Calculated properties

When Mg2Br3I [P3m1] (+1.5% uniaxial strain along [11-20]) is calculated with PBE+D3(BJ), the lattice parameter a is 3.906 angstrom, the c-axis lattice parameter is 12.74 angstrom, the crystallographic density D$_{x}$ is 4.059 g cm⁻³, the mean nearest-neighbour distance is 2.712 angstrom, the d$_{min}$(I–first shell) is 2.854 angstrom and the d$_{max}$ from I to its first coordination shell is 2.870 angstrom.

We ran PBE+D3(BJ) on tetragonal PrBiTe2Cl2 [P4mm] and found that its lattice parameter a is 4.460 angstrom, its c-axis lattice parameter is 8.245 angstrom, its crystallographic density D$_{x}$ is 6.846 g cm⁻³ and its mean nearest-neighbour distance is 2.921 angstrom.

When CoIr$_{2}$Si$_{6}$ [#164] (uniaxial strain ε = -2% along [1-100]) is calculated with PBE, the lattice parameter a is 3.909 angstrom, the c-axis lattice parameter is 9.846 angstrom, the crystallographic density D$_{x}$ is 7.688 g cm⁻³, the mean nearest-neighbour distance is 2.377 angstrom, the d$_{max}$ from Si to its first coordination shell is 2.970 angstrom and the ⟨ε$_{⊥}$⟩ is 0.735 %.

When Co$_{11}$ErTi [#44] is calculated with PBE, the lattice parameter a is 4.663 angstrom, the unit-cell parameter b is 8.315 angstrom and the c-axis lattice parameter is 8.297 angstrom.

We ran rev-vdW-DF2 on MgGe2SnTe5 [P3m1] (-1% uniaxial strain along [0001]) and found that its lattice parameter a is 4.273 angstrom, its c-axis lattice parameter is 16.16 angstrom, its crystallographic density D$_{x}$ is 6.018 g cm⁻³, its mean nearest-neighbour distance is 2.935 angstrom, its d$_{min}$(Te–first shell) is 2.830 angstrom and its d$_{max}$ from Te to its first coordination shell is 3.244 angstrom.

We ran rVV10 on STeW [#187] and found that its lattice parameter a is 3.401 angstrom, its c-axis lattice parameter is 26.79 angstrom, its crystallographic density D$_{x}$ is 8.504 g cm⁻³ and its mean nearest-neighbour distance is 2.591 angstrom.

When MoSe$_{2}$Te$_{2}$W [#187] is calculated with r2SCAN+D3(BJ), the lattice parameter a is 3.416 angstrom, the c-axis lattice parameter is 13.56 angstrom, the crystallographic density D$_{x}$ is 8.399 g cm⁻³, the mean nearest-neighbour distance is 2.628 angstrom, the d$_{min}$(W–first shell) is 2.703 angstrom and the d$_{max}$ from W to its first coordination shell is 2.703 angstrom.

When ordered Hf$_{0.25}$Ti$_{0.75}$O$_{2}$ [#12] (uniaxial strain ε = +0.75% along [001]) is calculated with PBE, the lattice parameter a is 9.337 angstrom, the unit-cell parameter b is 6.074 angstrom, the c-axis lattice parameter is 4.743 angstrom, the crystallographic density D$_{x}$ is 5.558 g cm⁻³, the mean nearest-neighbour distance is 1.974 angstrom and the d$_{min}$(Ti–first shell) is 1.951 angstrom.

We ran PBE on HfNbO4 [P-4m2] (+1% biaxial strain in the (001) plane) and found that its lattice parameter a is 3.614 angstrom, its c-axis lattice parameter is 5.123 angstrom, its crystallographic density D$_{x}$ is 8.323 g cm⁻³, its mean nearest-neighbour distance is 2.062 angstrom, its d$_{min}$(O–first shell) is 2.053 angstrom and its d$_{max}$ from O to its first coordination shell is 2.071 angstrom.

We ran PBEsol on Ni$_{2}$PtSi$_{8}$Ti [#65] and found that its lattice parameter a is 7.296 angstrom, its unit-cell parameter b is 12.83 angstrom, its c-axis lattice parameter is 3.717 angstrom, its crystallographic density D$_{x}$ is 5.583 g cm⁻³ and its mean nearest-neighbour distance is 2.368 angstrom.

We ran PBEsol on AgLiS$_{2}$ [#58] (uniaxial strain ε = +1.5% along [001]) and found that its lattice parameter a is 6.053 angstrom, its unit-cell parameter b is 6.606 angstrom, its c-axis lattice parameter is 3.601 angstrom, its crystallographic density D$_{x}$ is 4.126 g cm⁻³, its mean nearest-neighbour distance is 2.438 angstrom and its d$_{min}$(Ag–first shell) is 2.395 angstrom.

We ran rev-vdW-DF2 on AuTlAsCl [P3m1] (at 1 GPa) and found that its lattice parameter a is 4.269 angstrom, its c-axis lattice parameter is 7.554 angstrom, its crystallographic density D$_{x}$ is 7.127 g cm⁻³, its mean nearest-neighbour distance is 2.668 angstrom, its d$_{min}$(Cl–first shell) is 2.870 angstrom and its d$_{max}$ from Cl to its first coordination shell is 2.870 angstrom.

When ordered W$_{0.5}$Mo$_{0.5}$S$_{2}$ [#160] is calculated with PBE+D3(BJ), the lattice parameter a is 3.155 angstrom, the c-axis lattice parameter is 36.07 angstrom, the crystallographic density D$_{x}$ is 6.539 g cm⁻³, the mean nearest-neighbour distance is 2.403 angstrom, the d$_{min}$(W–first shell) is 2.407 angstrom and the d$_{max}$ from W to its first coordination shell is 2.407 angstrom.

We ran r2SCAN on TaNb3C2N2 [Pmm2] (+1% biaxial strain in the (001) plane) and found that its lattice parameter a is 2.891 angstrom, its unit-cell parameter b is 6.078 angstrom, its c-axis lattice parameter is 5.160 angstrom, its crystallographic density D$_{x}$ is 9.371 g cm⁻³, its mean nearest-neighbour distance is 2.249 angstrom and its d$_{min}$(Nb–first shell) is 2.239 angstrom.

When InN$_{3}$Y$_{2}$ [#164] (at p = 5 GPa) is calculated with PBEsol, the lattice parameter a is 3.388 angstrom, the c-axis lattice parameter is 8.036 angstrom, the crystallographic density D$_{x}$ is 6.958 g cm⁻³, the mean nearest-neighbour distance is 2.362 angstrom, the d$_{min}$(In–first shell) is 2.352 angstrom and the d$_{max}$ from In to its first coordination shell is 2.352 angstrom.

We ran PBEsol on O$_{5}$SnW [#6] (uniaxial strain ε = +1.2% along [001]) and found that its lattice parameter a is 3.791 angstrom, its unit-cell parameter b is 3.782 angstrom, its c-axis lattice parameter is 6.811 angstrom, its crystallographic density D$_{x}$ is 6.589 g cm⁻³, its mean nearest-neighbour distance is 1.897 angstrom and its d$_{min}$(O–first shell) is 1.797 angstrom.

When Sr2TiZrO6 [P4/mmm] is calculated with PBEsol, the lattice parameter a is 5.653 angstrom, the c-axis lattice parameter is 4.034 angstrom, the crystallographic density D$_{x}$ is 5.285 g cm⁻³, the mean nearest-neighbour distance is 2.138 angstrom, the d$_{min}$(Sr–first shell) is 2.827 angstrom and the d$_{max}$ from Sr to its first coordination shell is 2.840 angstrom.

When AgAsI$_{6}$Rb$_{2}$ [#225] (at p = 2 GPa) is calculated with PBE, the lattice parameter a is 11.46 angstrom, the crystallographic density D$_{x}$ is 4.916 g cm⁻³, the mean nearest-neighbour distance is 3.084 angstrom and the average distance from the Rb site to its 12 nearest neighbors is 4.053 angstrom.

We ran r2SCAN on CMo$_{4}$N$_{3}$Zr$_{8}$ [#164] and found that its lattice parameter a is 3.185 angstrom, its c-axis lattice parameter is 29.29 angstrom, its crystallographic density D$_{x}$ is 7.537 g cm⁻³, its mean nearest-neighbour distance is 2.448 angstrom, its d$_{min}$(Zr–first shell) is 2.278 angstrom and its d$_{max}$ from Zr to its first coordination shell is 2.289 angstrom.

We ran r2SCAN on Hf$_{3}$Si$_{5}$Ti$_{2}$Zr$_{2}$ [#5] (at p = 3 GPa) and found that its lattice parameter a is 9.473 angstrom, its unit-cell parameter b is 8.457 angstrom, its c-axis lattice parameter is 5.160 angstrom, its crystallographic density D$_{x}$ is 7.666 g cm⁻³, its mean nearest-neighbour distance is 2.704 angstrom and its d$_{min}$(Si–first shell) is 2.642 angstrom.

When CoInO$_{3}$ [#99] (at p = 6 GPa) is calculated with PBEsol, the lattice parameter a is 3.587 angstrom, the c-axis lattice parameter is 4.002 angstrom, the crystallographic density D$_{x}$ is 7.152 g cm⁻³, the mean nearest-neighbour distance is 1.894 angstrom and the average distance from the In site to its 4 nearest neighbors is 2.242 angstrom.

We ran PBE on NdO$_{3}$Y [#156] (at p = 2 GPa) and found that its lattice parameter a is 3.726 angstrom, its c-axis lattice parameter is 5.959 angstrom, its crystallographic density D$_{x}$ is 6.517 g cm⁻³, its mean nearest-neighbour distance is 2.315 angstrom, its d$_{min}$(Y–first shell) is 2.216 angstrom and its d$_{max}$ from Y to its first coordination shell is 2.277 angstrom.

We ran PBEsol on Al$_{2}$BaO$_{6}$Zr [#123] and found that its lattice parameter a is 3.734 angstrom, its c-axis lattice parameter is 7.447 angstrom, its crystallographic density D$_{x}$ is 6.054 g cm⁻³ and its mean nearest-neighbour distance is 1.995 angstrom.

We ran PBEsol on CuGaSSe [#9] (at p = 8 GPa) and found that its lattice parameter a is 7.466 angstrom, its unit-cell parameter b is 7.466 angstrom, its c-axis lattice parameter is 6.403 angstrom, its crystallographic density D$_{x}$ is 5.561 g cm⁻³, its mean nearest-neighbour distance is 2.237 angstrom and its d$_{min}$(S–first shell) is 2.186 angstrom.